We ran r2SCAN+D3(BJ) on monoclinic TiPSe₄ (space group P2/m) and found that its mean density of states in a window of roughly ±0.4 eV centred on EF is 0.331 states/eV per atom. When tetragonal Cs₂MnCl₄Br₂ (space group I4/mmm) is calculated with WC, the largest local spin magnetic moment μ_spin is 2.820 Bohr magnetons. We ran HLE17 on the rhombohedral cesium beryllium phosphide Cs₄BeP₂(112̄0) surface (space group R3̄m) (14.9 Å film) and found that its IP is 2.61 eV. When cubic intermetallic MgYPdAu (space group F4̄3m) is calculated with PBEsol, the calculated band gap Eg is 0.00 eV. We ran HSE06 on tetragonal intermetallic BaIn₄Ga₃ (space group P4/mmm) and found that its mean density of states in a window of roughly ±0.4 eV centred on EF is 0.285 states/eV per atom. We ran AM05 on a (101) slab of powellite (CaMoO₄) (4.7 Å film) (remark: doubtful: it includes the strain energy of another functional's geometry) and found that its surface energy σ is 0.45 J/m². We ran HSE06 on monoclinic AlB₃P₃As (space group Pm) and found that its calculated largest eigenvalue gap in the neighborhood of the Fermi level is 0.959 eV and its calculated electronic gap between occupied and empty levels is 0.959 eV. We ran PBEsol on the cubic intermetallic CaYAgAl(110) surface (space group F4̄3m) (5.1 Å film) and found that its surface energy σ is 0.86 J/m². We ran PBEsol on K substituting for Rb in RbCaH2F (space group P4/mmm) (1 in 6) and found that its substitutional energy is 0.09 eV. We ran optB88-vdW on a two-dimensional crystal of monoclinic Mo₂ReS₄Se₂ (space group Cm) (1 layer) and found that its WF is 4.21 eV. We ran PET-OMat-S (machine-learned potential) on the orthorhombic intermetallic NbRu₂NiAl₂(010) surface (space group Amm2) (4.2 Å film) and found that its surface energy σ is 1.98 J/m². When the wurtzite InN(101̄0) surface (space group P6₃mc) (12.3 Å film) is calculated with PBEsol, the IP is 5.19 eV. We ran PBEsol on tetragonal intermetallic TaNi₂Al₅ (space group I4/mmm) and found that its mean density of states in a window of roughly ±0.4 eV centred on EF is 0.317 states/eV per atom. We ran PBEsol on a neutral N-site vacancy (VN) in hexagonal SrCaNI (space group P6₃mc) (32-atom cell, from the pure elements) (remark: doubtful) and found that its E_form is 3.06 eV. We ran r2SCAN on As substituting for Fe in L12 FePd3 (space group Pm-3m) (1 in 8) and found that its length of lattice vector a is 3.869 Å, its doped-site bond distance d_avg, averaged over the 12 nearest neighbours is 2.761 Å and its ΔV_atom/V_atom is 0.629 %. We ran r2SCAN on the (110) surface of HfMnAu4 (space group P4/mmm) (9.8 Å film) and found that its mean density of states in a window of roughly ±0.2 eV centred on EF is 0.471 states/eV per atom, its spin polarization near EF is -11.17 % and its largest local spin magnetic moment μ_spin is 4.225 Bohr magnetons. We ran HSE06 on the tetragonal intermetallic YSc₈(110) surface (space group I4/mmm) (6.9 Å film) and found that its WF is 2.83 eV. We ran r2SCAN+SOC on Ag substituting for Pt in La4Pt (space group I4/m) (1 in 5) and found that its substitutional energy is 1.73 eV. When the rhombohedral intermetallic Mg₂Sc₂Pt₃(101̄1) surface (space group R3̄m) (11.6 Å film) is calculated with HSE06, the calculated band gap Eg is 0.00 eV. We ran AM05 on a neutral N self-interstitial (Nᵢ) in orthorhombic ordered In₀.₅Al₀.₅N (space group Pmn2₁) (32-atom cell) and found that its calculated electronic gap between occupied and empty levels is 0.350 eV. We ran r2SCAN on neutral Fe on the Nb site (FeNb) in tetragonal niobium iron boride Nb₂FeB₂ (space group P4/mbm) (30-atom cell, from the pure elements) and found that its E_form is 2.06 eV. We ran HSE06 on the monoclinic magnesium yttrium fluoride MgY₂F₈(001) surface (space group C2/m) (4.3 Å film) and found that its surface energy σ is 0.34 J/m². When tetragonal intermetallic Sr₈Ag (space group I4/mmm) is calculated with r2SCAN+D4, the mean density of states in a window of roughly ±0.2 eV centred on EF is 1.031 states/eV per atom. We ran HSE06+D3(BJ) on orthorhombic TaMoS₂Se₂ (space group Pmc2₁) and found that its mean density of states in a window of roughly ±0.4 eV centred on EF is 0.320 states/eV per atom. When the rhombohedral niobium nitride Nb₃N₂(101̄1) surface (space group R3̄c) (4.3 Å film) is calculated with r2SCAN, the WF is 3.21 eV. We ran r2SCAN-L on a two-dimensional crystal of rhombohedral SiTe (space group R3̄m) (1 layer) and found that its calculated band gap Eg is 0.00 eV. Experiment gives bulk SiTe (amorphous) an optical gap of 1.24 eV (mobility edge to mobility edge transition, pump-probe reflectivity). When the monoclinic beryllium zinc sulfide BeZnS₂(112̄0) surface (space group Cm) (3.6 Å film) is calculated with HSE06, the IP is 7.27 eV. When orthorhombic intermetallic WNi₂Co (space group Ama2) is calculated with PBEsol, the ρ_calc is 13.14 g/cc, the average nearest-neighbor distance is 2.484 Å, the length of lattice vector a is 4.159 Å, the unit-cell parameter b is 8.662 Å, the c-axis lattice parameter is 5.055 Å and the Ni–neighbour distance averaged over the 12 closest atoms is 2.524 Å. When tetragonal intermetallic Nb₃VCr₂Co₂ (space group I4mm) is calculated with r2SCAN+rVV10 (remark: doubtful: a missing or small moment may come from starting with too little spin, or none), the mean density of states in a window of roughly ±0.4 eV centred on EF is 0.955 states/eV per atom and the mixing energy relative to V₂CrCo and Nb₂CrCo in the P4/mmm structure is 45.31 meV atom⁻¹. We ran HSE06 on tetragonal Y₂VPO₈ (space group I4̄m2) and found that its calculated largest eigenvalue gap in the neighborhood of the Fermi level is 4.675 eV and its calculated electronic gap between occupied and empty levels is 4.675 eV. We ran PBEsol on a neutral Co-site vacancy (VCo) in B2 ZrCo (32-atom cell, Zr-rich) (remark: not the ground state) and found that its E_form is 0.31 eV. We ran HSE06 on D022 TaPd₃ and found that its mean density of states in a window of roughly ±0.4 eV centred on EF is 0.276 states/eV per atom.